First-principles data

| compound | case | method | remark | result |
|---|---|---|---|---|
| bare Ru(0001) | reaction [C4H9S]* + SiH2(NEt2)2 → NEt2* + [C4H9S]SiH2(NEt2) (SiH2(NEt2)2 = bis(diethylamino)silane) at a full inhibitor layer of butanethiol (bound by BuSH → C4H9S* + ½ H2; 5.7 per nm²), less one molecule per cell,, 1.57 nm² cell | r²SCAN+rVV10 | not checked against measurements; from a constrained structure, not a true saddle | transition-state energy relative to the separated reactants 2.35 eV; activation barrier relative to the adsorbed state 2.98 eV |
| amorphous HfO2 with 6.7 OH per nm² | reaction O-H* + HfCp(NMe2)3 → O-Hf(C5H5)(NMe2)2* + HNMe2 (HfCp(NMe2)3 = (cyclopentadienyl)tris(dimethylamido)hafnium) at a full inhibitor layer of 1-octanethiol (bound by OctSH + OH* → C8H17S* + H2O; 4.2 per nm²), less one molecule per cell,, 1.19 nm² cell | r²SCAN+rVV10 | not checked against measurements; a surface atom is drawn up, over an unknown barrier; one patch of a glass that a learned potential made; the top may be a constrained point on the way into the layer | transition-state energy relative to the separated reactants 1.34 eV; change in transition-state energy on inhibition, inhibited minus uninhibited, most favourable site on each surface 3.07 eV |
| clean (100)-oriented TiN surface | reaction [C4H9S]* + NiCp2 → C5H5* + [C4H9S]Ni(C5H5) (NiCp2 = bis(cyclopentadienyl)nickel) at a full inhibitor layer of butanethiol (bound by BuSH → C4H9S* + ½ H2; 5.6 per nm²), 1.78 nm² cell | r²SCAN+rVV10 | not checked against measurements; from a constrained structure, not a true saddle; the reference layer relaxed to a lower form | transition-state energy relative to the separated reactants 4.94 eV; activation barrier relative to the adsorbed state 5.34 eV |
| clean tungsten (110) surface | reaction [C4H9S]* + Si(OH)(OtBu)3 → OH* + [C4H9S]Si(OtBu)3 (Si(OH)(OtBu)3 = tris(tert-butoxy)(hydroxy)silane) at a full inhibitor layer of butanethiol (bound by BuSH → C4H9S* + ½ H2; 6.1 per nm²), less one molecule per cell,, 1.48 nm² cell | rev-vdW-DF2//r²SCAN+rVV10 | not checked against measurements; a surface atom is drawn up, over an unknown barrier; an inhibitor lifts off the surface, over an unknown barrier; from a constrained structure, not a true saddle; the reference layer relaxed to a lower form | transition-state energy relative to the separated reactants 8.66 eV; activation barrier relative to the adsorbed state 9.32 eV |
| bare Cu(110) | reaction Ru(tmm)(CO)3 → Ru(CO)3* + tmm* (Ru(tmm)(CO)3 = tricarbonyl(trimethylenemethane)ruthenium) at a full inhibitor layer of (dimethylamino)trimethylsilane (bound by SiMe3(NMe2) → SiC5H14N* + ½ H2; 1.9 per nm²), less one molecule per cell,, 1.08 nm² cell | rev-vdW-DF2//r²SCAN+rVV10 | not checked against measurements; from a constrained structure, not a true saddle | transition-state energy relative to the separated reactants -0.62 eV; activation barrier relative to the adsorbed state 0.81 eV; change in transition-state energy on inhibition, inhibited minus uninhibited, most favourable site on each surface 1.12 eV |
| amorphous SiO₂ film surface with an areal OH density of 4.1/nm² | reaction Ru(tmm)(CO)3 → Ru(tmm)(CO)2* + CO (Ru(tmm)(CO)3 = tricarbonyl(trimethylenemethane)ruthenium) at a full inhibitor layer of phenylphosphonic acid (bound by PhPO3H2 + OH* → PC6H6O3* + H2O; 3.4 per nm²), 1.45 nm² cell | rev-vdW-DF2//r²SCAN+rVV10 | not checked against measurements; from a constrained structure, not a true saddle; one patch of a glass that a learned potential made; the slab has a lower form | transition-state energy relative to the separated reactants 6.08 eV; activation barrier relative to the adsorbed state 6.58 eV; change in transition-state energy on inhibition, inhibited minus uninhibited, most favourable site on each surface 4.99 eV |